Crystal  Space group  Theory  Result
Zr2CoAl8  P4/mmm, no. 123  OFR2  density of states within about 0.4 eV of the Fermi energy 0.361 states/eV per atom
As4Se7  P-1  rVV10  density of states within about 0.4 eV of the Fermi energy 0.289 states/eV per atom; G_VRH 9.62 GPa; Hill-averaged Young's modulus 25.28 GPa; ν_H 0.314
NbAg4  I4/m  DFT-PBEsol  density of states within about 0.4 eV of the Fermi energy 0.812 states/eV per atom; G_VRH 37.69 GPa; Hill-averaged Young's modulus 103.9 GPa; elastic constant C11 179.7 GPa; elastic constant C12 119.0 GPa; elastic constant C13 127.6 GPa
BaSrPdO2Se  I4/mmm, no. 139  vdW-DF3-opt1  density of states within about 0.4 eV of the Fermi energy 0.650 states/eV per atom
Ru2AlSn  P4/mmm  AM05  density of states within about 0.4 eV of the Fermi energy 0.523 states/eV per atom
Mg2CdSc6Hg3  Cmmm  AM05  density of states within about 0.4 eV of the Fermi energy 1.024 states/eV per atom
BaCaMo4O8  Amm2, no. 38  DFT-PBEsol  density of states within about 0.4 eV of the Fermi energy 0.310 states/eV per atom; G_VRH 93.07 GPa; Hill-averaged Young's modulus 242.2 GPa; maximum phonon frequency at Γ (simulation cell) 621.5 cm-1; mixing energy relative to CaMo2O4 and BaMo2O4 in the Cmcm structure 1.365 meV per atom; ν_H 0.301
TiTaSi  P4/nmm  DFT-r2SCAN  density of states within about 0.4 eV of the Fermi energy 0.530 states/eV per atom; maximum phonon frequency at Γ (simulation cell) 387.0 cm-1